Simulation summary

When Rb₂BeTe₂ in Ibam is calculated with r²SCAN+rVV10, the Be–Te nearest-neighbor distance is 2.52 angstrom and the Rb–Be nearest-neighbor distance is 3.59 angstrom. When Mg₅Pt₄Au in P4/mmm is calculated with r²SCAN, the Mg–Pt nearest-neighbor distance is 2.71 angstrom and the Mg–Au nearest-neighbor distance is 2.85 angstrom. When CsWH₂F₈ in P1̄ is calculated with r²SCAN+U, the H–F nearest-neighbor distance is 0.95 angstrom, the W–F nearest-neighbor distance is 1.85 angstrom and the Cs–F nearest-neighbor distance is 3.01 angstrom. We ran r²SCAN+rVV10 on Rb2UPo3 in C2/m and found that its U–Po nearest-neighbor distance is 3.18 angstrom and its Rb–Po nearest-neighbor distance is 3.54 angstrom. When YCr₂B₆ in Immm is calculated with r²SCAN, the d_NN(B–B) is 1.73 angstrom, the Cr–B nearest-neighbor distance is 2.11 angstrom and the Y–B nearest-neighbor distance is 2.79 angstrom. When LiBi₃O₄I₂ in Amm2 is calculated with r²SCAN, the Li–O nearest-neighbor distance is 2.10 angstrom, the Bi–O nearest-neighbor distance is 2.25 angstrom and the Bi–I nearest-neighbor distance is 3.51 angstrom. When VMo₂Cr in P4/mmm is calculated with r²SCAN, the Mo–Cr nearest-neighbor distance is 2.62 angstrom and the V–Mo nearest-neighbor distance is 2.62 angstrom. When SrMg₃Sn₂ in C2/m is calculated with r²SCAN, the Mg–Sn nearest-neighbor distance is 2.82 angstrom and the Sr–Sn nearest-neighbor distance is 3.52 angstrom. We ran r²SCAN+U on Cs₂ZnMnF₆ in Fm3̄m and found that its Zn–F nearest-neighbor distance is 2.09 angstrom, its Mn–F nearest-neighbor distance is 2.18 angstrom and its Cs–F nearest-neighbor distance is 3.02 angstrom. When BaSrHfZrO₆ in F4̄3m is calculated with r²SCAN, the Hf–O nearest-neighbor distance is 2.07 angstrom, the Zr–O nearest-neighbor distance is 2.09 angstrom, the Ba–O nearest-neighbor distance is 2.94 angstrom and the Sr–O nearest-neighbor distance is 2.94 angstrom. We ran r²SCAN on La₂Y in R3̄m and found that its La–Y nearest-neighbor distance is 3.70 angstrom. We ran r²SCAN on La3Al9Ge2 in Immm and found that its Al–Ge nearest-neighbor distance is 2.61 angstrom, its d_NN(Al–Al) is 2.66 angstrom, its La–Ge nearest-neighbor distance is 3.25 angstrom and its La–Al nearest-neighbor distance is 3.26 angstrom. When MgSc₂S₃ in P3̄m1 is calculated with r²SCAN, the Sc–S nearest-neighbor distance is 2.54 angstrom and the Mg–S nearest-neighbor distance is 2.60 angstrom. When La₂PdAu₂ in C2/m is calculated with r²SCAN, the Pd–Au nearest-neighbor distance is 2.74 angstrom and the La–Pd nearest-neighbor distance is 3.02 angstrom. We ran r²SCAN on CaPd₄Ag₂ in I4/mmm and found that its d_NN(Ag–Ag) is 2.67 angstrom, its d_NN(Pd–Pd) is 2.72 angstrom and its Ca–Pd nearest-neighbor distance is 2.90 angstrom. When Ra₂CoB₆O₁₂ in R3̄ is calculated with r²SCAN+U, the B–O nearest-neighbor distance is 1.32 angstrom, the Co–O nearest-neighbor distance is 2.15 angstrom and the Ra–O nearest-neighbor distance is 2.82 angstrom.